Computed values

Compound; Case; Functional; Remark; Isotropic Ga-69 hyperfine coupling constant of the atom with the largest spin density, charge state +2 [MHz]
interstitial Ga near the a-SiO2/a-InGaZnO4 interface (model 2); 2.3 Å from interface 2 in a-SiO2, bonded to 4 O for q = +3 and to 1 O for q = +1; HSE06; "one site in one model; its depth differs with its charge; this method missed its lab check"; 6110.0